compound; space group; system; functional; remark; ⁶⁹Ga isotropic hyperfine coupling [MHz]; Ga-69 dipolar hyperfine constant A_dip (A∥ = A_iso + 2A_dip) [MHz]
wurtzite gallium nitride; P63mc, hexagonal; complex formed by a substitutional Al impurity at the Ga site and a vacant Ga site (Al_Ga–Va_Ga), charge 0, spin 3/2, about Cs symmetry, nucleus: Ga with 4 N at 1.92 to 1.96 Å, 1.92 Å from the atom with the most spin, mean of 2 alike, the higher in isotropic coupling's size of 2 such; r2SCAN on HSE06 geometries; "the isotropic part lacks core polarization; in a test radical the isotropic part was over 25% off the all-electron value"; -32.8; -0.38
IGZO; P2/m, monoclinic; complex formed by a substitutional Mg impurity at the Zn site and a vacant Zn site (Mg_Zn–Va_Zn), Ga and Zn ordered in rows, charge -1, spin 1/2, about C1 symmetry, nucleus: Ga with 5 O at 1.87 to 2.15 Å, 1.89 Å from the atom with the most spin; HSE06; "this charge is never the stable one; the isotropic part lacks core polarization"; -96.1; -1.05
β-gallium(III) oxide; C2/m, monoclinic; substitutional C impurity at the O site (C_O), charge +3, spin 1/2, on the O site with 3 Ga at a mean 1.91 Å, about C1 symmetry, nucleus: Ga with 5 O at 1.90 to 2.01 Å, 3.41 Å from the atom with the most spin; HSE06; "this charge is never the stable one; the isotropic part lacks core polarization"; 17.1; 1.65
ZB gallium arsenide; -; complex formed by a substitutional N impurity at the As site and a vacant As site (N_As–Va_As), charge 0, spin 1/2, about C1 symmetry, nucleus: Ga with 3 As at 2.49 to 2.60 Å and 1 Ga at 2.90 Å, 4.12 Å from the atom with the most spin; DD-PBE0 on HSE06 geometries; "this charge is never the stable one; the isotropic part lacks core polarization"; 279; 6.25